DFT results

When silicon phosphide [No. 12] (+3% uniaxial strain along [010]) is calculated with r²SCAN+D4, the elastic strain energy is 8.763 meV atom⁻¹ and the uniaxial stress (+ tensile, − compressive) is 4.432 GPa.
When chalcopyrite zinc silicon phosphide [No. 122] (-2% uniaxial strain along [110]) is calculated with vdW-DF2, the elastic strain energy is 3.386 meV atom⁻¹ and the uniaxial stress (+ tensile, − compressive) is -2.634 GPa.
We ran PET-OMAD-S (machine-learned potential) on 2H-silicon carbide [No. 186] (+2.4% shear strain between [11-20] and [1-100]) and found that its elastic strain energy is 3.457 meV atom⁻¹ and its shear stress component is 4.469 GPa.
When Al4As3Sb [No. 25] (+1% biaxial strain in the (001) plane) is calculated with MS1, the elastic strain energy is 1.665 meV atom⁻¹ and the average in-plane normal stress (+ tensile, − compressive) is 1.084 GPa.
We ran PET-MAD-S 1.6 (machine-learned potential) on cesium hexafluoroiodate(V) [No. 148] (+2% biaxial strain in the (10-10) plane, other dimensions held) and found that its elastic strain energy is 1.532 meV atom⁻¹ and its average in-plane normal stress (+ tensile, − compressive) is 0.603 GPa.
When KIF2 [No. 194] (-1.5% biaxial strain in the (10-10) plane) is calculated with WC, the elastic strain energy is 1.138 meV atom⁻¹ and the average in-plane normal stress (+ tensile, − compressive) is -0.483 GPa.
We ran r²SCAN on Ta2Co [No. 140] (+1% biaxial strain in the (110) plane) and found that its elastic strain energy is 2.958 meV atom⁻¹ and its average in-plane normal stress (+ tensile, − compressive) is 2.862 GPa.
We ran SevenNet-l3i5 (machine-learned potential) on PbSc2RuO6 [No. 146] (-1% biaxial strain in the (0001) plane) and found that its elastic strain energy is 1.733 meV atom⁻¹ and its average in-plane normal stress (+ tensile, − compressive) is -2.120 GPa.
We ran r²SCAN on gamma-cesium lead iodide (-0.8% uniaxial strain along [100]) and found that its elastic strain energy is 0.089 meV atom⁻¹ and its uniaxial stress (+ tensile, − compressive) is -0.077 GPa.
We ran r²SCAN on Mg2Zn3STe4 [No. 160] (+1% biaxial strain in the (11-20) plane) and found that its elastic strain energy is 1.605 meV atom⁻¹ and its average in-plane normal stress (+ tensile, − compressive) is 0.900 GPa.
When Pd3Si2 [No. 166] (+2.4% biaxial strain in the (0001) plane) is calculated with HSE (remark: doubtful), the elastic strain energy is 11.18 meV atom⁻¹.
When L12 Fe3Pt (+2.4% biaxial strain in the (110) plane, other dimensions held) is calculated with HSE (remark: doubtful: the cells may be in different spin or electronic states, so their differences needn't come from the stated change), the elastic strain energy is -40.26 meV atom⁻¹ and the average in-plane normal stress (+ tensile, − compressive) is 3.334 GPa.
We ran r²SCAN on zinc-blende aluminum phosphide [No. 216] (-2.4% biaxial strain in the (111) plane) and found that its elastic strain energy is 15.63 meV atom⁻¹ and its average in-plane normal stress (+ tensile, − compressive) is -5.234 GPa.
When Ga4TeSeS2 [No. 8] (+2% biaxial strain in the (100) plane) is calculated with PET-OMAD-S+D3(BJ) (machine-learned potential), the elastic strain energy is 6.349 meV atom⁻¹ and the average in-plane normal stress (+ tensile, − compressive) is 2.102 GPa.
When Hg4Se3Te [No. 160] (-2.4% biaxial strain in the (11-20) plane) is calculated with GGA-PBEsol, the elastic strain energy is 7.624 meV atom⁻¹ and the average in-plane normal stress (+ tensile, − compressive) is -1.717 GPa.
When Sr2Ge [Fm-3m] (-1.5% uniaxial strain along [111], other dimensions held) is calculated with r²SCAN, the elastic strain energy is 1.510 meV atom⁻¹ and the uniaxial stress (+ tensile, − compressive) is -0.776 GPa.
We ran GGA-PBEsol on RbPtO6Cl [No. 149] (-0.5% uniaxial strain along [0001]) and found that its elastic strain energy is 0.072 meV atom⁻¹ and its uniaxial stress (+ tensile, − compressive) is -0.308 GPa.
When InGa4P3As2 [No. 160] (+1.5% uniaxial strain along [11-20]) is calculated with GGA-PBEsol, the elastic strain energy is 1.712 meV atom⁻¹ and the uniaxial stress (+ tensile, − compressive) is 1.639 GPa.
When La2PtPdP2 [No. 187] (-2% biaxial strain in the (0001) plane) is calculated with SOGGA (remark: doubtful), the elastic strain energy is 14.11 meV atom⁻¹.
We ran SevenNet-l3i5 (machine-learned potential) on tetragonal strontium carbide (-2.4% biaxial strain in the (110) plane) and found that its elastic strain energy is 10.27 meV atom⁻¹ and its average in-plane normal stress (+ tensile, − compressive) is -3.735 GPa.
When Sc3BiSeTe5 [No. 8] (+2% biaxial strain in the (100) plane, other dimensions held) is calculated with r²SCAN+rVV10, the elastic strain energy is 7.082 meV atom⁻¹ and the average in-plane normal stress (+ tensile, − compressive) is 1.793 GPa.
When ZrTiTe4 [No. 10] (-1.2% biaxial strain in the (100) plane) is calculated with r²SCAN+D3(BJ), the elastic strain energy is 2.668 meV atom⁻¹ and the average in-plane normal stress (+ tensile, − compressive) is -1.170 GPa.
We ran rVV10 on Sr2Mg3O5 [No. 71] (-0.8% uniaxial strain along [001]) and found that its elastic strain energy is 0.558 meV atom⁻¹ and its uniaxial stress (+ tensile, − compressive) is -1.506 GPa.
When AlBN2 [No. 115] (+0.75% shear strain between [100] and [001]) is calculated with r²SCAN, the elastic strain energy is 0.322 meV atom⁻¹ and the shear stress component is 1.704 GPa.
We ran r²SCAN+D4 on In4As2PSb [No. 82] (+2% biaxial strain in the (001) plane) and found that its elastic strain energy is 5.380 meV atom⁻¹ and its average in-plane normal stress (+ tensile, − compressive) is 1.449 GPa.
We ran PET-MAD-S 1.6 (machine-learned potential) on scheelite-type strontium molybdate [No. 88] (+4.5% biaxial strain in the (100) plane) and found that its elastic strain energy is 17.89 meV atom⁻¹ and its average in-plane normal stress (+ tensile, − compressive) is 4.160 GPa.
We ran EAM (force field) on TiAl2 [Cmmm] (+4.5% shear strain between [100] and [001]) and found that its elastic strain energy is 7.975 meV atom⁻¹ and its shear stress component is 3.413 GPa.
We ran SCAN+rVV10 on Sr2OI2 [No. 72] (-1% biaxial strain in the (100) plane) and found that its elastic strain energy is 0.945 meV atom⁻¹ and its average in-plane normal stress (+ tensile, − compressive) is -0.458 GPa.
We ran r²SCAN on HfSiO4 [I41/amd] (-1.5% biaxial strain in the (001) plane) and found that its elastic strain energy is 6.642 meV atom⁻¹ and its average in-plane normal stress (+ tensile, − compressive) is -6.765 GPa.
We ran GGA-PBEsol on In3Al2P2As3 [No. 160] (+0.5% biaxial strain in the (0001) plane) and found that its elastic strain energy is 0.529 meV atom⁻¹ and its average in-plane normal stress (+ tensile, − compressive) is 0.677 GPa.
We ran r²SCAN on GaAlSb2 [No. 160] (+2.4% biaxial strain in the (0001) plane) and found that its elastic strain energy is 12.28 meV atom⁻¹ and its average in-plane normal stress (+ tensile, − compressive) is 2.732 GPa.
When CsRb5Au2Br4 [C2/m] (-0.5% biaxial strain in the (001) plane) is calculated with BEEF-vdW, the elastic strain energy is 0.141 meV atom⁻¹ and the average in-plane normal stress (+ tensile, − compressive) is -0.074 GPa.